Calculated properties

When an O vacancy near the interfaces of ZrO2 over SiO2 on Si(001) (2.8 Å into the amorphous ZrO2 from interface 3, the second interface of SiO2 with ZrO2, at a site bonded to 4 Zr) is calculated with HISS (remark: one site in one model; the defect moves or rebonds away from this site; a lower structure may be missing; the same calculation in HSE06 missed its lab check), the transition level above valence band of Si (+2/0) is 0.93 eV.

When the gas-phase dissociation Hf(OMe)4(OMe2)⁺ (rearranged) → Hf(OMe)3(OMe2)⁺ + OCH3 is calculated with ωB97M-V//ωB97X-D3(BJ) (remark: not checked against measurements), the dissociation energy at 0 K is 1.14 eV.

When Rh substituting for As (Rh(As)) in α-As2Se3 (on the 4e site with 3 Se neighbours at a mean 2.42 Å) is calculated with DD-RSH-CAM (remark: a charge may not be stable; a further charge may be stable), the highest stable charge is 2 e and the lowest stable charge is -4 e.

When Hf(NEtMe)4 adsorbed on hydroxylated β-Ga2O3(010), with 5.8 terminal OH and 5.8 bridging OH per nm² (coverage 0.49 per nm², intact) is calculated with r2SCAN+rVV10 (remark: at best metastable, as a reacted form is lower in r2SCAN+rVV10), the deformation energy of the surface is 1.31 eV, the deformation energy of the adsorbate is 1.76 eV, the interaction energy of the deformed adsorbate and surface is -4.55 eV and the nonlocal dispersion term of the adsorption energy is -1.11 eV.

We ran optB88-vdW//rev-vdW-DF2 on the reaction Ni(CH2CHCH2)(Cp)* → Ni(Cp)* + CH2CHCH2* on Si-terminated NiSi2(111) precovered with 5.2 CH2CHCH2 per nm² (1.15 nm² cell) (remark: the same calculation in rev-vdW-DF2 missed its lab check on clean surfaces' barriers; the surface itself rearranges; the layer rearranges into a lower form than its reference; the barrier may be too high, as the path starts above the reactants' lowest state; counts from the reactant's rearranged layer; the top may be too high, as its layer is in a higher form than the reactant's; the search may have missed a lower arrangement of the layer; the path may rise further; a lower path may have been missed; only an estimate, as no saddle converged) and found that its activation barrier from the adsorbed reactant is 3.94 eV.

We ran r2SCAN with semicore states on the 24 In atoms in amorphous In-Zn oxide (In:Zn = 1:2) (defect-free, quenched sample 7) (remark: such values missed their lab check, which had only other elements; a learned potential made the glass) and found that its mean size of the quadrupole coupling C_Q of ¹¹⁵In (over all) is 208 MHz, its mean size of the quadrupole coupling C_Q of ¹¹⁵In (over the 8 bonded to 5 O) is 211 MHz and its mean size of the quadrupole coupling C_Q of ¹¹⁵In (over the 16 bonded to 6 O) is 206 MHz.

When the gas-phase formation of MoOClF3 and SiCl3F from MoOF4 and SiCl4 via ligand exchange is calculated with ωB97X-D3(BJ), the transition-state entropy at 298 K and 1 bar (relative to the separated reactants, singlet path) is -168.7 J/(mol K) and the zero-point contribution to the transition-state enthalpy (relative to the separated reactants, singlet path) is 2.0 kJ/mol.

We ran HSE06 on r2SCAN+rVV10 geometries on tetragonal (P42/nmc) Hf0.5Zr0.5O2 with Ba on 3.12% of the cation sites and compensating vacancies on 1.56% of the O sites (clamped to the polar phase's (001) plane at +3% biaxial strain, in its own lowest orientation, one quasi-random Zr16Hf15BaO63 cell) (remark: not checked against measurements; the tetragonal cell is distorted, and is tetragonal only on average) and found that its highest filled level relative to the polar Pca21 film's (aligned at the anions) is -0.16 eV and its lowest empty level relative to the polar Pca21 film's (aligned at the anions) is 0.43 eV.

We ran rev-vdW-DF2 on the band of the antisymmetric Si-O stretch of O bonded to Ga and Si (one mode per cell) at the reacting site after the step O-H* + O-Si(SiCl3)Cl2* → (O)2Si(SiCl3)Cl* + HCl (earlier: Si2Cl6 binds at O-H and loses Cl as HCl; SiCl3 = trichlorosilyl) on amorphous InGaZnO4 with a surface OH density of 6.9 nm⁻² (1.2 nm² cell) (remark: not checked against measurements; one small patch, and a learned potential made the glass; the product may have lower forms) and found that its infrared intensity (per cell, field normal to the surface) is 4.9 km/mol.

When one impact of a neutral 15 eV Ar atom on clean Si0.5Ge0.5(100)-p(2×2) surface with buckled dimers (incident along the normal, aimed at a point 0.1 Å from the highest atom, which is Ge, on a line that passes 0.09 Å from Ge at the top and 1.84 Å from Ge 1.7 Å below the top, slab at 0 K, depths below the host's highest atom, negative above it) is calculated with r2SCAN molecular dynamics (remark: one trajectory, not a mean), the kinetic energy of the slab (at 1.3 fs) is 0.00 eV, the kinetic energy of the slab (at 8.9 fs) is 0.00 eV, the kinetic energy of the slab (at 16.7 fs) is 0.01 eV, the kinetic energy of the slab (at 24.8 fs) is 0.17 eV, the kinetic energy of the slab (at 32.9 fs) is 3.13 eV and the kinetic energy of the slab (at 46.9 fs) is 12.09 eV.

We ran r2SCAN on a Ge–Ga defect pair (Ge(Al)–Ga(Al)) in AlN (charge -1, atom: N with 2 Al at 1.85 to 1.87 Å, 1 Ga at 1.94 Å and 1 Ge at 2.01 Å, 1.9 Å from the defect) and found that its Bader charge of N (ground state) is -2.00 e and its change in the Bader charge of N (from the perfect crystal) is 0.41 e.

We ran RPBE on Si at a Σ = 5 (001) twist boundary in fcc Al (one solute atom per 0.80 nm²) (remark: the same calculation in r2SCAN missed its lab check) and found that its segregation energy from a substitutional site in bulk Al (negative if bound) (most stable site) is -0.20 eV.

When the decomposition of AlH(CH3)2* to AlH(CH3)* + CH3* on the (110) face of RhAl terminated by both aluminum and rhodium and carrying 15.8 Al adatoms per square nanometer (1.01 nm² cell) is calculated with rev-vdW-DF2 (remark: this method puts whole depositions too far uphill; the surface itself rearranges; an adsorbed state may be short-lived), the reaction energy (each species adsorbed separately) is -0.16 eV.

When 2H-WSe2 (P63/mmc) with Cl on 6.25% of the Se sites (2.0×10²¹ cm⁻³) (bulk layered crystal, periodic array of neutral dopants, at the undoped r2SCAN+rVV10 lattice, no spin-orbit coupling) is calculated with LAK on r2SCAN+rVV10 geometries (remark: not checked against measurements), the number of free electrons per dopant is 1.

When O on P's site next to Si on In's site in zinc-blende InP in F-43m (charge +2, Cs symmetry, atom: the defect's O, with 1 Si and 1 In as neighbours) is calculated with r2SCAN (remark: the defect has a further local mode, which wasn't calculated), the bond angle Si-O-In is 135 degrees.

When Mo substituting for Al (Mo(Al)) in alpha-Al2O3 (charge 0, spin 3/2, about C3 symmetry, nucleus: Mo with 6 O at 2.03 to 2.08 Å, part of the defect and with the most spin) is calculated with HSE06 (remark: transition-metal guests' couplings missed their lab check; the orbital term is left out, and may be large), the isotropic ⁹⁵Mo hyperfine coupling a is 91.9 MHz and the axial ⁹⁵Mo hyperfine coupling b (A∥ = a + 2b) is -0.57 MHz.